When the gas-phase dissociation SnEt → Sn + C2H5 is calculated with CCSD(T)//ωB97X-D3(BJ) (remark: not checked against measurements; an atom's spin-orbit lowering may be too small), the bond cleavage energy at 0 K is 2.04 eV.
We ran PBE0-D3(BJ)/SMD//B3LYP-D4 on the aqueous cleavage of the Si-Si bond of Si(SiH3)(OH)F-SiH3 (a cluster model of silicon) by F⁻ (3 further explicit waters, etchant at 1 mol/L, an alternative to the lowest path found, associative path) (remark: this method missed its lab check) and found that its free energy of activation ΔG_act (25 °C, max. rise from reactants or any prior minimum) is 51.0 kJ/mol.
When H_i point defect near the interface of a-HfO2 on a-InGaZnO4 (6.8 Å into the amorphous InGaZnO4 from interface 1, bonded to 1 O at charge +1, bonded to 1 O at charge -1, Fermi level at the VBM of amorphous InGaZnO4, against H2 molecules) is calculated with r²SCAN (remark: one site in one model; the H stays a proton, with its electrons on the stack's own atoms; not checked against measurements), the defect formation energy in charge state -1 is 2.52 eV.
When the gas-phase reaction SiF3(NCO) → SiF3 + NCO is calculated with a collision-limit estimate on PBE0-D3(BJ) (remark: not checked against measurements), the upper limit of log10 k∞ (k∞ in s⁻¹) at 200 °C is -39.2, the upper limit of log10 k∞ (k∞ in s⁻¹) at 300 °C is -29.1 and the upper limit of log10 k∞ (k∞ in s⁻¹) at 400 °C is -22.1.
When a 3-layer stack of InSe in AbbA BccB AbbA stacking (sites lettered from the bottom, anions in capitals, in an applied vertical field D/ε0, positive upward, atoms held fixed) is calculated with r²SCAN+rVV10 (remark: not checked against measurements), the calculated energy band gap for an external field strength of 2 V/nm is 1.170 eV.
We ran LDA on perovskite SrTiO3 with 4 Sr replaced by Ba in a supercell of 8 formula units (one quasi-random cell, (001) film at +2% biaxial strain, space group Ama2, pseudocubic axes a ≤ b) (remark: the same calculation in PBEsol on the r2SCAN+rVV10 structure missed its lab check; for one orientation of the dopants) and found that its aa component of the electronic dielectric tensor is 5.78, its ε_∞ (E ∥ b) is 5.78 and its clamped-ion dielectric constant in the c direction is 6.28.
When a Ga atom (neighbours O at 1.86, 1.89 and 1.94 Å; nearest metal In at 2.99 Å; 2.01 Å from the defect) with the most spin in its sphere at an O vacancy holding one H (charge 0; as H on metal; the missing O was bonded to 1 In and 2 Ga; nearest metals Ga at 1.8 Å, Ga at 2.0 Å, In at 2.1 Å, Ga at 3.6 Å and Ga at 3.6 Å) in amorphous InGaO_x (In/Ga = 1/5) is calculated with LAK on r²SCAN geometries (remark: not checked against measurements; a learned potential made the glass; it may ionize in a larger cell; the isotropic part lacks core polarization; this form is never the stable one in HSE06), the isotropic ⁶⁹Ga hyperfine interaction A_iso is 4098 MHz, the smallest-magnitude principal value of the ⁶⁹Ga hyperfine tensor is 4019 MHz, the ⁶⁹Ga hyperfine tensor eigenvalue of second-largest magnitude is 4022 MHz and the largest-magnitude ⁶⁹Ga A-tensor principal component is 4252 MHz.
We ran r²SCAN+rVV10 on isolated Pt atom on defective free-standing ML 1H-WSe2 (one V_Se, upper Se sublayer) (adsorbed from above) (remark: this method missed its lab check) and found that its height above the mid-plane of the sheet is 1.74 Å.